| Compound | System | Functional | Shortest C_ads–W_surf bond distance [Å] | Shortest H_ads–W_surf bond distance [Å] | Maximum adsorption-induced C–H bond length change [Å] |
|---|---|---|---|---|---|
| CH2 adsorbed on bare W(110) | coverage 0.88 per nm², intact | r2SCAN+rVV10 | 2.20 | 1.95 | 0.100 |